Simulation summary

We ran PET-OMat-S (machine-learned potential) on a neutral missing N atom (4-fold site) in monoclinic Li4Sr3Ge2N6 (No. 12) (45-site supercell, all Δμ = 0 relative to the elemental phases) and found that its formation energy E_f is 1.89 eV.